DFT results

formula  space group  case  functional  result
AlN  P6<sub>3</sub>mc, no. 186  ordered alloy with tellurium at a site fraction x = 1/8 on the nitrogen sublattice, B4 parent lattice, cell formula Al<sub>8</sub>N<sub>7</sub>Te, cell symmetry P3m1, total charge 0  DFT-r2SCAN  average cell edge a reduced to the host unit cell 3.251 Å; average lattice constant ⟨c⟩ in terms of the host cell 5.264 Å; Te magnetic moment 0.00 Bohr magnetons
InP  F-43m  ordered alloy with Si on 1 of 8 P sites, neutral In8P7Si cell of symmetry F-43m  DFT-PBEsol  average cell edge a reduced to the host unit cell 5.896 Å